DFT results

compound  symmetry  functional  result
Bi2MgTe4  R-3m, No. 166  r2SCAN+rVV10  hole mass in the heaviest direction 0.61 mₑ; density-of-states mass of the holes 0.43 mₑ; holes' distance to the next band at their edge 0.72 eV; holes' least distance to the next band, among the states near their edge 0.52 eV
YPd7As2  I4/mmm, No. 139  r²SCAN  width of the hyperbolic range of photon energy 0.00 eV; chroma C* 5; lightness L* 79; redness a* 0.00; yellowness b* 5; least plasma energy over polarisations 3.47 eV